Computed values

| Compound | Space group | Case | Theory | Result | experimental value |
|---|---|---|---|---|---|
| AgI | P-421m | - | r2SCAN+rVV10 | density 6.71 g/cm³; energy above competing phases 32 meV/atom; cohesive energy 2.55 eV/atom | AgI (iodyrite, hexagonal, P63mc): density = 5.684 g/cm³ (298 K, X-ray cell volume); AgI (phase not stated): cohesive energy = 453.23 kJ/mol (enthalpy of atomisation at 298 K) |
| GdCu3O3 | P2221 | - | r2SCAN meta-GGA | density 6.76 g/cm³; energy above competing phases 45 meV/atom; cohesive energy 5.08 eV/atom | - |
| Co3B2 | Pmn2_1, no. 31 | - | r2SCAN meta-GGA | density 7.95 g/cm³; energy above competing phases 20 meV/atom; cohesive energy 5.52 eV/atom; states at Fermi level 0.33 per eV per atom | - |
| IrWO6 | R-3, no. 148 | - | r2SCAN+U | density 7.57 g/cm³; energy above competing phases 97 meV/atom; states at Fermi level 0.14 per eV per atom | - |
| Cu2NiWS5 | P3, no. 143 | - | r2SCAN+rVV10 | density 5.70 g/cm³; energy above competing phases 81 meV/atom; cohesive energy 4.58 eV/atom; states at Fermi level 0.28 per eV per atom | - |
| SrMnWO6 | P-31c, no. 163 | - | r2SCAN+U | density 5.84 g/cm³; energy above competing phases 38 meV/atom | - |
| Sc2Fe3Sn | P-3m1 | no spin | r2SCAN meta-GGA | density 6.88 g/cm³; cohesive energy 3.76 eV/atom; states at Fermi level 1.56 per eV per atom | - |
| HfZr4C4 | C2, no. 5 | spin polarisation off | r2SCAN meta-GGA | density 7.55 g/cm³; cohesive energy 7.59 eV/atom; states at Fermi level 0.259 per eV per atom | - |
| Mg2ZrCr | P4/nmm, no. 129 | - | r2SCAN meta-GGA | density 3.92 g/cm³; energy above competing phases 55 meV/atom; cohesive energy 3.11 eV/atom; states at Fermi level 0.46 per eV per atom | - |
| Tc3MnC | Pm-3m | - | r2SCAN meta-GGA | density 9.07 g/cm³; cohesive energy 5.85 eV/atom; states at Fermi level 0.667 per eV per atom | - |
| TiCo2Zn | Fm-3m | no spin | r2SCAN meta-GGA | density 8.11 g/cm³; cohesive energy 4.17 eV/atom; states at Fermi level 0.138 per eV per atom | - |
| CoPtGa2O6 | R3, no. 146 | - | r2SCAN+U | density 7.96 g/cm³; energy above competing phases 71 meV/atom | - |
| ZnGe2MoO8 | P2, no. 3 | - | r2SCAN meta-GGA | density 6.02 g/cm³; energy above competing phases 76 meV/atom; cohesive energy 4.96 eV/atom | - |
| Ba2MnAlN3 | P-1 | - | r2SCAN meta-GGA | density 5.55 g/cm³; energy above competing phases 140 meV/atom; cohesive energy 4.48 eV/atom | - |
| ScGaSb2 | Pmn2_1, no. 31 | - | r2SCAN+rVV10 | density 5.55 g/cm³; energy above competing phases 23 meV/atom; cohesive energy 3.85 eV/atom; states at Fermi level 0.09 per eV per atom | - |
| Fe2HfSe4 | P-1, no. 2 | - | r2SCAN+rVV10 | density 6.17 g/cm³; energy above competing phases 22 meV/atom; cohesive energy 4.76 eV/atom | - |
| TiNb2O7 | C2/c | no spin | r2SCAN+rVV10 | density 5.05 g/cm³; cohesive energy 6.89 eV/atom | TiNb2O7 (monoclinic, C2/m): density = 4.34 g/cm³ |
| In2WN4 | Fd-3m, no. 227 | spin polarisation off | r2SCAN meta-GGA | density 8.68 g/cm³; cohesive energy 4.73 eV/atom | - |
| In2SnO4 | P2_1/c, no. 14 | - | r2SCAN+rVV10 | density 6.56 g/cm³; energy above competing phases 43 meV/atom; cohesive energy 4.62 eV/atom | - |
| PdGeSb2S6 | C2/m, no. 12 | - | r2SCAN+rVV10 | density 4.30 g/cm³; energy above competing phases 26 meV/atom; cohesive energy 3.60 eV/atom | - |
| Bi2SnTe5 | C2/m, no. 12 | - | r2SCAN+rVV10 | density 7.12 g/cm³; energy above competing phases 37 meV/atom; cohesive energy 2.84 eV/atom | - |
| B5AsN4 | P2_1/c, no. 14 | - | r2SCAN+rVV10 | density 2.72 g/cm³; energy above competing phases 94 meV/atom; cohesive energy 6.43 eV/atom | - |
| HoNiPb2 | Cmcm, no. 63 | spin polarisation off | r2SCAN meta-GGA | density 11.13 g/cm³; states at Fermi level 0.408 per eV per atom | - |
| Ta2SbO7 | P2_1, no. 4 | - | r2SCAN+rVV10 | density 8.12 g/cm³; energy above competing phases 7 meV/atom; cohesive energy 6.60 eV/atom | - |